Simulation summary

crystal	symmetry	case	functional	result
hexagonal AlO₃Rh	P6₃/mmc	-	r2SCAN, Reuss's bound at 300 K	bulk modulus in the Reuss approximation at T = 300 K from the r2SCAN meta-GGA 235.1 GPa
RbNaAl2(CN2)4	P21212	-	r²SCAN	ΔE_f -0.6 eV/atom
hexagonal N₂RuW	P6₃/mmc	spin-restricted	r2SCAN+rVV10	density 13.06 g/cm^3; cohesive energy per atom 6.01 eV/atom; density of states at the Fermi level 1.033 per eV per atom
orthorhombic GeMn₅O₁₂	Cmmm	-	HSE06	calculated band gap 1.8 eV
Li4MoO5	I4	-	r2SCAN+U	incompressibility 75 GPa
LaAsO4	I41/amd	temperature: 300	Boltzmann equation in PET-MAD, on a structure that the potential relaxed and DFT didn't	MLIP-BTE ⟨κ_lat⟩ at 300 K 8.65 W/mK; lattice thermal conductivity along the most conductive direction at 300 K from the Boltzmann transport equation with a machine-learned potential 11.59 W/mK; lowest principal lattice thermal conductivity (LTC) at 300 K from a phonon BTE calculation with a machine learning potential (MLP) 7.18 W/mK; max-to-min anisotropy ratio of the phonon thermal conductivity at 300 K from BTE calculations with a machine-learned force field 1.61; MLIP-BTE average κ_lat at 300 K with no isotope scattering 8.66 W/mK; mean ratio of phonon linewidth to phonon frequency at 300 K from the Boltzmann equation with MLIP force constants 1.41 %
tetragonal Cr₂O₅Si	I4₁/amd	compare: mixture	PBEsol against the same mixture relaxed again	PBEsol decomposition energy ΔE_decomp (compound minus competing-phase mixture) 33 meV/atom
wurtzite GaN	-	carriers: holes	a model fitted to full electron-phonon transport (PBEsol, on bands fitted to HSE06's, with spin-orbit coupling)	peak directionally averaged thermoelectric power factor for holes, predicted by a model fit to full matrix elements 29 μW/(cm K²)